Calculated properties

- orthorhombic RhTi (001) surface [Cmcm], 8.5 Å slab: DFT-PBEsol surface energy 2.2 J/m²
- tetragonal ScYAs (100) surface [P4/nmm], 8.1 Å slab: DFT (LDA) (remark: doubtful: it includes the strain energy of another functional's geometry) surface energy 1.4 J/m²
- Ca3Mg4Sc [P4/mmm], (110) surface, 8.0 Å film: DFT-PBEsol surface energy 0.7 J/m²
- orthorhombic ordered Cd<sub>0.2</sub>Hg<sub>0.4</sub>Zn<sub>0.4</sub>Se (010) surface [Imm2], 8.3 Å slab: SCAN+rVV10 (remark: doubtful: it includes the strain energy of another functional's geometry) surface energy 0.4 J/m²
- monoclinic PbS (010) surface [P2<sub>1</sub>/m], 8.0 Å slab: DFT (LDA) (remark: doubtful: it includes the strain energy of another functional's geometry) surface energy 0.3 J/m²
- monoclinic AuNaSe<sub>2</sub> (010) surface [P2<sub>1</sub>/c], 8.4 Å slab: DFT-r2SCAN surface energy 0.6 J/m²
- orthorhombic ZnNi<sub>4</sub>O<sub>5</sub> (001) surface [Immm], 7.3 Å slab: rigid-ion Morse (force field) (remark: not the ground state) surface energy 2.1 J/m²
- trigonal Mn<sub>3</sub>Cr<sub>2</sub>V<sub>4</sub> (10-11) surface [P-3m1], 12.6 Å slab: HSEsol (remark: doubtful: it includes the strain energy of another functional's geometry) surface energy 3.7 J/m²
- monoclinic SnPb<sub>4</sub>SSe<sub>4</sub> (010) surface [C2/m], 6.4 Å slab: DFT-HSE06 (remark: doubtful: it includes the strain energy of another functional's geometry) surface energy 0.5 J/m²
- cubic IrMnTaTi (110) surface [F-43m], 4.3 Å slab: SevenNet-l3i5 (machine-learned potential) surface energy 1.6 J/m²
- tetragonal SnCd<sub>4</sub>S<sub>5</sub> (100) surface [I4/mmm], 7.7 Å slab: DFT-PBEsol surface energy 0.5 J/m²
- tetragonal InTl<sub>4</sub>Br<sub>5</sub> (100) surface [I4/m], 15.5 Å slab: DFT-PBEsol surface energy 0.1 J/m²
- monoclinic Sn<sub>2</sub>Ag<sub>3</sub>Au<sub>4</sub> (100) surface [C2/m], 8.7 Å slab: DFT-r2SCAN (remark: doubtful: the cells may differ in a second way, such as a distortion that only some of them made, so their differences needn't come from the stated change) surface energy 0.6 J/m²
- hexagonal AlHf<sub>2</sub>B<sub>6</sub> (10-10) surface [P6/mmm], 4.6 Å slab: optB88-vdW (remark: doubtful: it includes the strain energy of another functional's geometry) surface energy 3.4 J/m²
- cubic Mo<sub>3</sub>V (110) surface [Fm-3m], 6.5 Å slab: DFT-r2SCAN surface energy 3.2 J/m²
- Fe5Rh [C2/m], (100) surface, 12.9 Å film: DFT-PBEsol surface energy 2.8 J/m²